Calculated properties

Crystal & System & Functional & Remark & ¹¹⁵In quadrupolar coupling constant C_Q [MHz] \\
\hline
amorphous InGaZnO4 of low density (4.75 g/cm³) & In atom (bonded to 5 O at 2.04 to 2.29 Å), defect-free, quenched sample 7 & r²SCAN with semicore states & such values missed their lab check, which had only other elements; a learned potential made the glass; the sign means little, as η is near 1 & 173 \\